At the r²SCAN level, a lattice S atom given an initial recoil energy in MoS2 (2H phase, Mo coordination 3, 150 atoms, 0 K, r2SCAN+rVV10 a and c, recoil ~3° from the direction opposite one bond, 98° from the nearest bond, polar angle 133° from c, impact parameter 0.2 Å relative to the S atom 4.8 Å ahead, one trajectory, recoil energy 9.09 eV) (remark: not checked against measurements) shows a potential energy over the perfect crystal's (at the trajectory's highest frame) of 8.50 eV.

According to r²SCAN molecular dynamics, a recoiling P atom in GaP (space group F-43m) (bonded to 4 Ga, 144-atom cell at 0 K, kicked about 3° off [-1-1-1], 3° from pointing at a bonded neighbour, on a line that passes 0.1 Å from the Ga atom 2.4 Å ahead, one trajectory after a recoil of 14.3 eV) (remark: the pseudopotentials are a few % off in the closest collision) has a potential energy over the perfect crystal's (at 39.36 fs) of 3.60 eV, a potential energy over the perfect crystal's (at 59.81 fs) of 6.97 eV, a potential energy over the perfect crystal's (at 89.65 fs) of 11.26 eV, a potential energy over the perfect crystal's (at 131.03 fs) of 9.37 eV, a potential energy over the perfect crystal's (at 193.48 fs) of 11.62 eV and a potential energy over the perfect crystal's (at 293.54 fs) of 9.96 eV.

At the r²SCAN molecular dynamics level, a lattice C atom given an initial recoil energy in SiC (space group P63mc) (4H, one of the inequivalent sites, 4 bonds to Si, 192-atom cell, T = 0 K, recoil ~3° off [000-1], 3° off the vector to a bonded neighbor, impact parameter b = 0.1 Å for Si lying 1.9 Å ahead, E_PKA = 97.2 eV, single run) shows a potential energy over the perfect crystal's (at 271.62 fs) of 42.65 eV and a potential energy over the perfect crystal's (at 404.99 fs) of 33.24 eV.

At the r²SCAN level, a lattice Ga atom given an initial recoil energy in GaN (space group P63mc) (wurtzite lattice, 4 N nearest neighbours, simulation cell of 192 atoms at 0 K, initial velocity at roughly 3° to [11-20] and 33° to the direction towards a bonded neighbour, along a line passing 0.2 Å from the Ga atom 3.2 Å in front, a single 74 eV recoil event) (remark: not checked against measurements; the pseudopotentials are a few % off in the closest collision) shows a potential energy over the perfect crystal's (at the trajectory's highest frame) of 50.12 eV.

According to PBEsol on r²SCAN geometries, a lattice Ga atom given an initial recoil energy in InGaAs2 (CuAu ordered zinc-blende supercell of 144 atoms at 0 K, atom with 4 As bonds kicked with 8.29 eV along [-0.75 1 0.93], 65° off the nearest bond direction, passing within 2.0 Å of the In atom 3.6 Å ahead, single trajectory) (remark: not checked against measurements) has a potential energy over the perfect crystal's (at the trajectory's highest frame) of 6.13 eV.